Computed values

Compound  Symmetry  Functional  E_f [eV per atom]  measured
MgCoF5  P21/c  r2SCAN+U  -2.82  -
La3Rh2Cu2Si4  Immm  r2SCAN meta-GGA  -0.81  -
Zr2RhAl3  #166  r2SCAN meta-GGA  -0.79  -
CuTiVS4  #51  r2SCAN meta-GGA  -1.20  -
In2Bi  #194  r2SCAN+rVV10  0.02  -
MgFe2O5  #63  r2SCAN+U  -1.69  -
Y8ZnP3Te4  #166  r2SCAN+rVV10  -1.59  -
Ag5NpBr12  P-1  r2SCAN+rVV10  -0.70  -
FeCm3O6  Cmc21  r2SCAN+U  -3.15  -
Ba13Sn8Si6P22  I-42m  r2SCAN+rVV10  -0.87  -
Cu9In11Se20  I-4  r2SCAN+rVV10  -0.50  -
V6GaAl2  #2  r2SCAN meta-GGA  -0.20  -
Cu3Au-type Ni3Sn  -  r2SCAN meta-GGA  -0.13  Ni3Sn (LT, P63/mmc): formation enthalpy -93.8 kJ/mol (298 K)
Sc4InGaC2  #187  r2SCAN meta-GGA  -0.65  -
Y2RhPd  #123  r2SCAN meta-GGA  -0.88  -
Ba2CrO3Cl  #129  r2SCAN+U  -2.77  -
Ba2RhPtZn6  Fm-3m  r2SCAN meta-GGA  -0.45  -
CsRbMn2Cl6  #194  r2SCAN+U+rVV10  -1.96  -
ordered Mg0.5Zn0.5Hf2  #123  r2SCAN meta-GGA  -0.08  -
C8H5Cl2NO  P21/c  r2SCAN+rVV10  -0.17  -
Ti3PdIn2  #123  r2SCAN meta-GGA  -0.35  -
Sc2Fe9Ga8  #166  r2SCAN meta-GGA  -0.29  -
Cm2SiI2  P-3m1  r2SCAN+rVV10  -1.18  -
TaNi2Au  #119  r2SCAN meta-GGA  -0.16  -
strontium cobaltite (SrCoO3)  #33  r2SCAN+U  -1.95  -
FrGdTe4  #125  r2SCAN+rVV10  -1.10  -
La3PtN  #62  r2SCAN meta-GGA  -1.18  -
Tl2Sc2UTe6  #12  r2SCAN+rVV10  -1.03  -
NaTl3Fe2Cl8  #5  r2SCAN+U+rVV10  -1.28  -
Ru3Si  #123  r2SCAN meta-GGA  -0.25  -
Mg2ZrN2  #164  r2SCAN+rVV10  -1.24  -
Ba2AgBi3  #25  r2SCAN+rVV10  -0.71  -